DFT results

Formula & Case & Method & Al-C bond distance (bond that forms during the reaction) [Å] & Bond order (Mayer) of the Al–C bond formed on going from reactants to products \\
\hline
reactant complex of the gas-phase ligand exchange ScCp3 + AlCl3 → ScCp2Cl + AlCpCl2 & singlet & ωB97X-D3(BJ) & 2.14 & 0.67 \\